Task: estimate the DFT-HSE06 result for the S_Si-Au_Si associate in diamond cubic Si (space group Fd3̄m, No. 227) (charge +1, spin 1, about C3v symmetry, nucleus: Si with 4 Si at 2.34 to 2.36 Å, 3.85 Å from the atom with the most spin, mean of 6 alike) (remark: the ground state is unsure; the isotropic part lacks core polarization).
Answer: ²⁹Si A-tensor principal component of least magnitude -5.59 MHz, ²⁹Si A-tensor principal component of second-largest magnitude -5.97 MHz and largest-magnitude principal value of the ²⁹Si hyperfine tensor -12.3 MHz